* cubic Fe<sub>4</sub>As [Pm-3m, cubic]: LDA density of states N(E) averaged over approximately E<sub>F</sub> ± 0.2 eV 1.334 states/eV per atom, highest spin magnetic moment among all atomic sites 3.163 μB